Crystal	Symmetry	Case	Functional	Remark	Result
K3Fe2Co10As36	P-3	-	r2SCAN meta-GGA	-	mean atomic volume 17 Å³ per atom
Zn2GaPN4	I-4	(123) surface plane	r2SCAN meta-GGA	may be polar	surface energy σ 2.5 J/m²
KS9	C2/c	-	r2SCAN+rVV10	-	K_0 12 GPa
MgInAlSiO6	P21	-	r2SCAN meta-GGA	-	high-frequency dielectric constant ε_∞ (r2SCAN) 3.52
KSr3Ir8	R32	-	r2SCAN meta-GGA	-	mean atomic volume 24 Å³ per atom
AgCuZnSiS4	I-4	(001) surface	r2SCAN+rVV10	may be polar	surface energy σ 1.4 J/m²
Ca3InTe4	P4/nmm	-	r2SCAN meta-GGA	-	ΔH_f -1.5 eV atom⁻¹
Sc2Se3	R-3m	-	r2SCAN+rVV10	-	ΔH_f -1.9 eV atom⁻¹
Mg11As4Se5	I-4m2	gap: HSE06, wavelength: 589, thickness: 500	r2SCAN with independent particles and HSE06's gap	-	spread in the absorption edge across light polarizations 0.35 eV; optical absorption coefficient α at 589 nm 0.00 per μm; photovoltaic efficiency limit for an absorber thickness of 500 nm 11.6 %; IPA optical dielectric constant 5.64
Mn4H17P9O23	P1	-	r2SCAN+U+rVV10	-	net magnetization 0.0 μB/atom
Ta4Co3Au2	I4/mmm	(001) surface plane, slab: large	r2SCAN meta-GGA	-	E_ads(F) from r2SCAN 0.30 eV
Re3GeAs6	I4/mmm	-	HSE06 hybrid DFT	-	calculated band gap 0.6 eV
LiNb4O8	P-1	-	r2SCAN meta-GGA	-	mean atomic volume 11 Å³ per atom
LiGeSi2As3	C2/m	-	HSE06 hybrid DFT	-	calculated direct band gap 2.07 eV
ordered Mg0.8Cd0.2Te	P3m1	-	G0W0 with spin-orbit coupling	-	calculated band gap 2.7 eV
LiYGe	F-43m	-	r2SCAN meta-GGA	-	crystallographic density D_x 3.89 g/cm^3; E_compound − E_competing phases 135 meV/atom; E_coh per atom 3.88 eV atom⁻¹
NiCu2Be2	P4/mbm	(110) surface plane, no spin	r2SCAN meta-GGA	-	WF 4.7 eV
LaBiGeO6	P312	-	r2SCAN+rVV10	-	net magnetization 0.0 μB/atom
MoSn3	P42/mnm	-	DFT (PBEsol)	-	net magnetization 0.0 μB/atom
InAl3O6	R3	-	DD-RSH-CAM with spin-orbit coupling	-	calculated band gap 7.2 eV
Pd5AlTe	P4/mmm	-	r2SCAN meta-GGA	-	K_0 142 GPa
double perovskite Sr2AlTaO6	Fm-3m	-	DD-r2SCANH with spin-orbit coupling	-	calculated band gap 6.2 eV
YbNiSn	Pnma	(101) surface plane	r2SCAN meta-GGA	-	non-dissociative CH4 adsorption energy with the r2SCAN functional -0.25 eV
Mg5Ni3Ta4O18	P3	neutral oxygen vacancy defect, O-rich	r2SCAN+U	-	formation energy E_f 6.1 eV
Ni2Pt	C2/m	-	r2SCAN meta-GGA	-	largest atomic magnetic moment 0.98 Bohr magnetons; saturation magnetization 0.61 T; spin polarization ratio at the Fermi energy (absolute value) 57 %; energy by which FM order is favored over the best competing order 19.3 meV per magnetic atom
Li4Fe3CrO8	C222	-	r2SCAN+U	the magnetic order is undecided	net magnetization 0.1 μB/atom
MnGaN2	P-4m2	-	r2SCAN meta-GGA	-	largest atomic magnetic moment 3.33 Bohr magnetons; saturation magnetization 1.00 T; spin polarization ratio at the Fermi energy (absolute value) 100 %; energy by which FM order is favored over the best competing order 26 meV per magnetic atom
LaAlBr6	Pnna	-	r2SCAN+U, at the ground state's structure	-	estimated depth of the Ce³⁺ 5d level below the conduction band edge 0.88 eV
HfTi2O6	C2/m	-	r2SCAN+rVV10	-	average surface energy γ_avg of the Wulff particle 0.96 J/m²; area fraction of the dominant facet family in the Wulff shape 43 %; equilibrium crystal shape (ECS) flatness 1.16; elongation of the equilibrium morphology 1.17; degree of sphericity of the equilibrium crystal habit 0.88; energy of formation of a 5 nm nanocrystal -3.381 eV atom⁻¹
MgPt3Sn5	Imm2	(101) surface plane	r2SCAN meta-GGA	-	surface energy σ 0.7 J/m²
Zr2WC3	P63/mmc	-	r2SCAN meta-GGA	-	mean atomic volume 12 Å³ per atom
Rb4Sc14Se14S7	C2/m	-	r2SCAN meta-GGA	-	K_0 42 GPa